Simulation summary

OsFeMn2Si8 (I4/mmm) was studied in PET-OMat-S (machine-learned potential), where its mean atomic volume equals 13.5 Å^3/atom.
Within PBEsol+DMFT, Cu3Au-type Mn3Ge is found to have a largest long-lived d-shell local moment in the paramagnetic state of 2.834 μB and a highest instantaneous on-site magnetic moment of the d electrons of 3.198 μB.
α-GeTe was studied in HSE, where its calculated band gap equals 0.77 eV. In the lab, GeTe (R3m) shows an optical gap of 0.5 eV.
Within rMS-RPBEl, Al2InScO6 (P-3m1) (at 8 GPa) is found to have a mean atomic volume of 10.5 Å^3/atom.
alpha-quartz SiO2 (P3221) (+4.5% shear strain between [1-100] and [0001]) was studied in HSE06+BSE, where its exciton binding energy (lowest direct state) equals 1.224 eV and its index of refraction at 589 nm (excitons included) equals 1.599. In the lab, unstrained SiO2 (quartz, P3121) shows a refractive index of 1.54 (natural). In the lab, unstrained SiO2 (α-quartz, P3121) shows an exciton binding energy of 0.6 eV (single crystal, approximate, absorption edge minus first exciton peak).
ordered Mg0.5Cd0.5O (Pmmn) was studied in mBJ, where its hole effective mass (harmonic mean over directions) equals 1.432 m_0.
TiZnB (P-3m1) was studied in r²SCAN, where its DOS within ~0.2 eV of E_F equals 0.320 states/eV per atom, its orientationally averaged unscreened plasma frequency equals 3.613 eV, its bare in-plane plasma frequency ω_p,ab equals 4.073 eV, its c-axis Drude plasma frequency equals 2.444 eV, its ρ × λ (directional average) equals 17.18 10⁻¹⁶ Ω m² and its basal-plane ρλ equals 13.46 10⁻¹⁶ Ω m².
Within HSE12s+SOC, ordered Ga0.75Al0.25P0.5Sb0.5 (R3m) (remark: doubtful: the gap is so narrow that the bands may be crossed or inverted) is found to have a calculated lowest direct band-gap energy E_dir of 0.107 eV.
Within optB88-vdW, Nb3VSi2C2 (P3m1) (on the lattice of Nb3VGa2C2) is found to have a DOS within ~0.2 eV of E_F of 0.585 states/eV per atom.
Within GGA-PBEsol, CdInMn (Pmmm) (at the lattice parameters of MnInAl) is found to have a mean NN distance of 2.604 angstrom and an average distance from the Cd site to its 6 nearest neighbors of 2.655 angstrom.
Sn2Mg2Sr (I4/mmm) (+1.2% uniaxial strain parallel to [110]) was studied in MACE-MPA-0 (machine-learned potential), where its mean atomic volume equals 28.4 Å^3/atom.
Pd5CuTi2 (I4/mmm) was studied in r²SCAN (remark: doubtful: the cell and its end members may not have kept one structure), where its E_mix (ref. TiPd3 and TiCu3, both Pm-3m) equals -1.108 meV/atom.
InGa3Sb2As2 (P3m1) was studied in HSE, where its calculated band gap equals 0.00 eV.
Within HISS, ordered In0.5Al0.5P0.25As0.75 (R3m) (strained +3.38% in shear between [1-100] and [11-20]) is found to have a calculated band gap of 1.86 eV.
Sn2LaGe2 (P-3m1) was studied in optB88-vdW, where its formation enthalpy equals -0.32 eV atom⁻¹.
Pt5SnSi (P4/mmm) was studied in GGA-PBEsol, where its intrinsic resistivity at 300 K equals 17.1 μΩ·cm.
Ca2SrAs2 (P-3m1) (-2.4% (0001) biaxial strain) was studied in optB88-vdW, where its calculated lowest direct band-gap energy E_dir equals 1.758 eV.
Cu2PtMg3 (P4/mmm) was studied in HSE, where its formation enthalpy equals -0.39 eV atom⁻¹.
ordered Mg0.4Cd0.2Zn0.4Te (I-4m2) was studied in PET-OMAD-S (machine-learned potential), where its mean atomic volume equals 31.3 Å^3/atom.
Y3PdCu2 (P4/mmm) was studied in HSE, where its elastic tensor component C33 equals 124.2 GPa, its elastic tensor component C44 equals 34.46 GPa, its Poisson's ratio from the Hill-averaged bulk and shear moduli equals 0.283, its polycrystalline longitudinal elastic wave velocity v_l equals 4.396 km s⁻¹, its transverse wave speed c_T in a polycrystalline solid equals 2.417 km s⁻¹ and its Debye temperature Θ_D from the average sound velocity equals 288.8 K.
LaFBr2 (P63/mmc) (at the lattice parameters of LaFI2) was studied in HSE06+D3 (remark: without LO-TO splitting), where its highest-frequency Γ mode without LO–TO splitting equals 266 cm-1.
Within r²SCAN, Pb7STe6 (R-3m) is found to have a formation enthalpy of -0.53 eV atom⁻¹.
Al4Ga3La (P4/mmm) was studied in HSE, where its calculated band gap equals 0.00 eV.
Be2Sn2P3As (C2) was studied in SevenNet-0+D3(BJ) (machine-learned potential), where its formation enthalpy equals -0.23 eV atom⁻¹.